Calculated properties

Sc3ZrC2NHF [R3m] | r²SCAN | incompressibility 153 GPa
Ga3FeMn4 [P4/mmm] | r²SCAN | incompressibility 99 GPa
Hf3SnN2 [P63/mmc] | r²SCAN | incompressibility 189 GPa
AgIr2P2Br [I4/mmm] | r²SCAN | incompressibility 84 GPa
TcNaO3 [P2_1/m] | r²SCAN | incompressibility 115 GPa
Ti3La2O9 [P-3c1] | r²SCAN | incompressibility 191 GPa
Y8WMo7O24 [P1] | r2SCAN+U | incompressibility 186 GPa
Si3SbAs2 [C2/m] | r2SCAN+D4 | incompressibility 28 GPa